Formula, Space group, Case, Functional, Remark, Result
bare Ir(111), -, "band of the twist of CH2 bonded to C and Ir (mixed with the wag of CH2 bonded to C and Ir; wag of CH2 bonded to two C; one mode per cell) at the reacting site after the step Ru(EtCp)2 → C14H17Ru* + H* (Ru(EtCp)2 dissociates at a C-H bond of an ethyl's CH3), 1.0 nm² cell", rev-vdW-DF2, not checked against measurements; the product may have lower forms, "infrared intensity I_⊥ (per cell, field perpendicular to the surface plane) 0.4 km/mol"
Mo-on-Mo(321) thermal ALD (MoO₂(acac)2 → Al(CH₃)₃), -, "doses: 10 Pa for 2 s then 100 Pa for 10 s, with 5 s purges, acac: acetylacetonate", a mean-field microkinetic model on rev-vdW-DF2 (worse than guessing on published processes), "this model missed its lab check; every site acts as a step edge in the model; the precursor already loosens a ligand as it lands; the model has no sink for the precursor's carbon, so any that stays limits growth; saturation is unsure, as dense layers rebuild the surface; no growth of Mo, with solid C favoured; that may be false, as this functional puts deposition too far uphill; not yet steady", net number of Mo atoms deposited per unit area per cycle at 400 °C 0.00 atoms/nm²
β-phase Si₃N₄ (101̄0) surface with areal densities of 4.5 NH₂/nm² and 4.5 NH/nm², -, "band of the scissor of NH2 bonded to Si (4 modes per cell) at the reacting site before the step N-H* + Hf(NMe2)4 → N-Hf(NMe2)3* + HNMe2, supercell cross-section 1.3 nm²", r2SCAN+rVV10, not checked against measurements, "infrared intensity I_⊥ (per cell, field perpendicular to the surface plane) 85 km/mol"
"silanol-terminated SiO₂ (α-cristobalite, (101) face) with 4.9 single ≡Si–OH sites per nm²", -, "Cl atom (in ClH2NOV; bonded to V) of the adsorbed product of the step O-VOCl2* + NH3 → O-VOCl(NH2)* + HCl (earlier: VOCl3 binds at O-H and loses Cl as HCl), θ = 0.61 nm⁻²", r2SCAN on r2SCAN+rVV10 geometries, the product may have lower forms, ground-state Bader charge of Cl -0.51 e; atoms-in-molecules (AIM) charge on Cl with the core vacancy present and its charge counted 0.13 e; adsorbate Bader electron gain in the core-hole state (overstates charge transfer) 0.18
Cl_1 on Re(0001), -, -, RPBE, the same calculation in r2SCAN+rVV10 missed its lab check on barriers, hopping barrier along the easiest diffusion direction 0.191 eV
Cu₂Al₃, P3̄m1, "freestanding (101̄0) thin film (t = 1.84 nm), 16 atomic planes, top and bottom surfaces terminated by aluminum", RPBE on rescaled r2SCAN geometries, this method missed its lab check on elements' work functions, WF 4.26 eV
N on Si's site with added H near the interface of pseudomorphic Si0.75Ge0.25 on Si(001), -, "d_int = 7.2 Å (in Si, from interface #1)", HSE06 hybrid DFT, one site in one model; shallow levels aren't counted, charge state stable throughout the band gap of Si₀.₇₅Ge₀.₂₅ 0.00 e
"fluorinated monoclinic HfO2(-111), with 18.3 F per nm²", -, "reaction Hf* + 4 F* + CH3CN(g) → Hf vacancy + HfF4(CH3CN)(g) at a top Hf atom (originally bonded to 6 F; already out on the surface, 6.3 Å from its lattice site), in a rebuilt form of the surface, 1.31 nm² cell", r2SCAN+rVV10, "not checked against measurements; the surface has many rebuilt forms, and lower ones may exist; the surface is metastable, as it has a lower form", overall ΔE per removed atom 1.74 eV
H2O adsorbed on Ru(10-15) precovered with 1.8 (EtCp) per nm², -, 1.69 nm² cell, r2SCAN+rVV10//rev-vdW-DF2, the same calculation in rev-vdW-DF2 missed its lab check on clean surfaces; the clean surface's cell may differ in width, ΔE_ads relative to the clean surface (positive = weaker adsorption) 0.15 eV
a-InGaO (In:Ga = 1:1), -, "O atom (neighbours In at 2.04 Å (which has 3 O), In at 2.07 Å (5 O), In at 2.10 Å (6 O); 2.98 Å from the defect) at an O vacancy with one H 3.2 Å away (charge 0; as H on metal; the missing O was bonded to 1 In and 2 Ga; the metals nearest to the vacant site are In at 1.6 Å, Ga at 2.0 Å, Ga at 2.7 Å, Ga at 3.5 Å and In at 3.7 Å)", HSE06 on r2SCAN geometries, not checked against measurements; a learned potential made the glass; this form is never the stable one in HSE06, ¹⁷O Fermi contact term -39.7 MHz; smallest-magnitude principal value of the ¹⁷O hyperfine tensor -27.1 MHz; principal value of A(¹⁷O) with the second-largest magnitude -27.4 MHz; ¹⁷O hyperfine tensor eigenvalue of greatest magnitude -64.5 MHz
a-In-W-Zn-O (In:W:Zn = 3:1:2) containing an H_i defect, -, "simulation cell of 155 atoms, sample ID 5, Fermi level at the conduction band bottom, energies vs. ½H₂", DD-PBE0, a learned potential made the glass; not checked against measurements, "minimum formation energy among the sites for charge +1 -0.24 eV; formation energy at the energetically preferred site for net charge -1, taking only the hydride form for the -1 state -0.34 eV"
dissociation of adsorbed SiH₃CH₃ into adsorbed SiH₂CH₃ and H on CH₂CHCH₂-precovered Co/Si-terminated CoSi(100) (3.4 CH₂CHCH₂/nm²), -, cell cross-section 1.17 nm^2, harmonic transition-state theory on rev-vdW-DF2, "this method missed its lab check on clean surfaces' barriers; the barrier may be too high, as the path starts above the reactants' lowest state; the layer rearranges into a higher form than its reference, and a lower one may exist", "base-10 logarithm of the reaction probability per incident gas molecule at 300 °C, if not blocked by the layer -0.7"
wurtzite AlN, P63mc, "Pd on Al's site, charge 0, spin 3/2, about C3v symmetry, nucleus: Al with 4 N at 1.89 to 1.91 Å, 4.98 Å from the atom with the most spin", HSE06 hybrid DFT, the isotropic part lacks core polarization, ²⁷Al principal hyperfine constant A_ii (smallest in magnitude) 1.24 MHz; principal ²⁷Al hyperfine coupling of second-largest magnitude 1.24 MHz; ²⁷Al principal hyperfine constant A_ii (largest in magnitude) 2.34 MHz
sphalerite zinc(II) selenide, -, "H interstitial, net magnetization 1 μB (q = 0), 0 μB (q = -1)", HISS, one charge is never the lowest (negative U); this method missed its lab check, acceptor level (0/1-) above E_v 1.45 eV; acceptor level (0/1-) below E_c 1.40 eV
InGaZnO₄ quenched into the amorphous state at 3 K ps⁻¹, -, "O atom (neighbours Ga at 1.93 Å (which has 4 O), Zn at 1.93 Å (4 O), In at 2.10 Å (5 O), Zn at 2.34 Å (5 O); H at 2.04 Å; 1.78 Å from the defect) at an O vacancy with one H 3.7 Å away (charge -1; as H on metal; the missing O was bonded to 1 In, 1 Ga and 2 Zn; the metals nearest to the vacant site are Ga at 1.2 Å, Ga at 1.7 Å, Ga at 2.8 Å, Zn at 3.0 Å and In at 3.3 Å)", r2SCAN meta-GGA, "not checked against measurements; a learned potential made the glass; it may ionize in a larger cell; metals trap two of the electrons, and in HSE06 such forms are almost never as stable as charge +1; without the cell's charged background, about 0.2 eV higher per unit of positive charge; with the core hole its sign may differ", initial-state ΔBE(O 1s) vs. the O mean in the defect-free film -0.45 eV; initial-state O 1s core-level binding energy shift relative to the same atom in the defect-free structure -0.82 eV
a-GaZnO (Ga:Zn = 1:2), -, "O atom (bonded to 2 Ga and 1 Zn; 3.09 Å from the defect) at interstitial H (charge +1; as a hydroxyl; nearest metals Ga at 2.5 Å, Zn at 2.5 Å, Zn at 2.8 Å, Ga at 3.0 Å and Zn at 3.3 Å)", LAK on r2SCAN geometries, such values missed their lab check; a learned potential made the glass; includes a lasting rearrangement of the glass, nuclear quadrupole coupling constant C_Q of ¹⁷O 5.45 MHz
Mo₃Si (trimolybdenum silicide), Pm3̄n, "vacancy-mediated migration of Ca, replacing molybdenum, with a molybdenum-site vacancy as its partner", RPBE on r2SCAN geometries, the same calculation in r2SCAN missed its lab check, activation energy of diffusion at a fixed vacancy concentration 2.37 eV
perovskite BaTiO3 with 2 Sr for Ba and 2 Hf for Ti in 8 formula units, -, "one quasi-random cell, stress-free, space group Cm, pseudocubic axes a ≤ b ≤ c", GGA-PBEsol, not checked against measurements; includes local shifts around the defects, average polar displacement of Ti along a 0.064 Å; polar displacement parallel to b averaged over titanium sites 0.064 Å; average polar shift of Ti in the c direction 0.170 Å
Si self-diffusion along the Σ5 (310)[001] symmetric tilt grain boundary in diamond-cubic Si, -, q = 0 e, r2SCAN meta-GGA, not checked against measurements; not relaxed in its magnetic state; a lower path may exist, "activation energy difference relative to bulk diffusion, along the easiest direction -1.05 eV"
a-InZnO (In:Zn = 5:1), -, "In atom (with a share of the trapped electrons; neighbours O at 2.14, 2.16, 2.17 and 2.18 Å; nearest metal In at 3.05 Å; 5.47 Å from the defect) at interstitial H (charge -1; as a hydroxyl; nearest metals In at 2.6 Å, In at 2.7 Å, In at 2.7 Å, In at 3.0 Å and In at 3.1 Å)", HSE06 ΔSCF on r2SCAN geometries, "not checked against measurements; a learned potential made the glass; it may ionize in a larger cell; metals trap two of the electrons, and in HSE06 such forms are almost never as stable as charge +1; includes a lasting rearrangement of the glass; without the cell's charged background, about 0.2 eV higher per unit of positive charge", In 3d core-level binding energy shift relative to the In average in the defect-free film -0.54 eV
perovskite compound GdScO₃, -, "P21/c phase, (111) film, biaxial strain of -2%", r2SCAN+rVV10, not checked against measurements; 4f levels left out, fraction of O character at the top of the valence band 0.94; fraction of Gd character at the top of the valence band 0.05; Sc weight at the conduction band minimum (CBM) 0.77; Gd weight at the conduction band minimum (CBM) 0.14; O weight at the conduction band minimum (CBM) 0.08
Ni(CO)₄(ads) → Ni(CO)₃(ads) + CO(ads) on the Si-terminated (111) surface of NiSi₂ at a CO precoverage of 5.2 nm⁻², -, cell cross-section 1.15 nm^2, RPBE//rev-vdW-DF2, the surface itself rearranges, "transition-state destabilisation relative to the clean surface, both energies referenced to the gas (positive = less stable) 0.50 eV"
amorphous ZrO2, -, "reaction Zr-O + H2S → Zr-SH + H-O of one molecule with one Zr-O bond, at one 2.23 Å bond picked for a low transition state, with the attacked Zr bonded to 6 O, and the leaving O to 4 Zr at angles of 96°, 100° and 121° to the bond", r2SCAN+rVV10, a learned potential made the glass; other bonds change too; the attacked bond doesn't fully break, "zero-point correction to E_TS, with the free gas and the empty glass as reference 0.04 eV; zero-point energy correction to the reaction energy (relative to the free gas and the empty glass) 0.15 eV"
gaseous WOCl4(NHMe2), -, name: tetrachloro(dimethylamine)oxotungsten, G0W0@ωB97X-D3(BJ)//ωB97X-D3(BJ), not checked against measurements, "ionization energy of occupied level 13, counted from the highest, degenerate levels grouped 14.8 eV; ionization energy of occupied level 14, counted from the highest, degenerate levels grouped 14.9 eV; ionization energy of occupied level 15, counted from the highest, degenerate levels grouped 16.1 eV; ionization energy of occupied level 16, counted from the highest, degenerate levels grouped 16.9 eV; ionization energy of occupied level 17, counted from the highest, degenerate levels grouped 17.9 eV; ionization energy of occupied level 18, counted from the highest, degenerate levels grouped 22.1 eV"
ZrBr₄* + AlCl₂* → AlBrCl₂* + ZrBr₃* on the Al-terminated (110) surface of D0₂₃ ZrAl₃, -, -, rev-vdW-DF2, this method puts whole depositions too far uphill, "reaction energy relative to isolated adsorbed species, without coadsorbate interactions 0.40 eV"
"amorphous multicomponent oxide with In, Ga and Zn cations in a mole ratio of 1:1:2", -, "Ga atom (bonded to 5 O; to 4 O without the defect; 2.54 Å from the defect) at interstitial H (charge -1; as a hydroxyl; nearest metals Zn at 2.5 Å, Ga at 2.5 Å, Zn at 2.6 Å, Ga at 2.7 Å and Zn at 2.8 Å)", r2SCAN meta-GGA, "such values missed their lab check; a learned potential made the glass; metals trap two of the electrons, and in HSE06 such forms are almost never as stable as charge +1; includes a lasting rearrangement of the glass", ⁷¹Ga quadrupole coupling constant (C_Q) 9.3 MHz; electric-field-gradient (EFG) asymmetry η 0.64
an As vacancy near the interface of pseudomorphic Al0.25Ga0.75As on GaAs(001), -, "5.0 Å into the Al0.25Ga0.75As from interface 1, at a site bonded to 1 Al + 3 Ga", r2SCAN meta-GGA, one site in one model; one charge is only metastable; the same calculation in HSE06 missed its lab check, "trap energy E_T − E_V for the +3/+2 transition, with respect to the GaAs valence band -0.22 eV; trap energy E_T − E_V for the +3/+1 transition, with respect to the GaAs valence band -0.35 eV; trap energy E_T − E_V for the +2/+1 transition, with respect to the GaAs valence band -0.48 eV"
O_i in a-Ga₂O₃, -, "at a site where it sits at charge 0 as a peroxide ion, one O bonded to Ga at 1.93 and 1.95 Å, the other O to Ga at 1.93 Å", r2SCAN meta-GGA, "a learned potential made the glass; not checked against measurements, and a related check on crystals missed; one site in one model; includes a lasting rearrangement of the glass", transition level (0/2-) above E_v 1.16 eV
m-hafnia, -, "defect pair of Zr substituting for Hf and Nb substituting for Hf, charge -1, spin 1, about C1 symmetry, nucleus: Zr with 7 O at 1.99 to 2.28 Å, part of the defect, 3.92 Å from the atom with the most spin", r2SCAN on HSE06 geometries, hardly checked against measurements for such a metal; the isotropic part lacks core polarization; in a test radical the isotropic part was over 25% off the all-electron value, axial hyperfine parameter b of ⁹¹Zr (defined by A∥ = a + 2b) 0.50 MHz
"amorphous multicomponent oxide with In, Ga and Zn cations in a mole ratio of 3:1:1", -, "Zn atom (bonded to 3 O; 3.36 Å from the defect) at an O vacancy holding one H (charge -1; as H on metal; the missing O was bonded to 2 In and 2 Zn; nearest metals Zn at 1.7 Å, In at 2.2 Å, Zn at 2.3 Å, In at 2.6 Å and Zn at 3.7 Å)", LAK on r2SCAN geometries, "such values missed their lab check; a learned potential made the glass; it may ionize in a larger cell; metals trap two of the electrons, and in HSE06 such forms are almost never as stable as charge +1", ⁶⁷Zn C_Q 47.0 MHz
RP-phase Ba₄Hf₃O₁₀, -, "coherent (001) film at +2% biaxial strain, one I4/mmm domain, ideal R-P cell axes chosen so that a ≤ b, 0 K, strain held constant", r2SCAN+rVV10 with PBEsol's Born charges and ε∞, not checked against measurements; functionals give different space groups, average static dielectric constant 42.1; static out-of-plane permittivity 20.8; static relative permittivity along the a axis 52.7; b-axis static k value 52.7; static dielectric constant along c 20.8
TiSi₂ (titanium disilicide), Cmcm, "vacancy-mediated migration of Mg, substituting for Si, with an Si vacancy partner, cell setting a < c < b", PBEsol on r2SCAN geometries, not checked against measurements, solute–vacancy binding energy (positive = attractive) 0.07 eV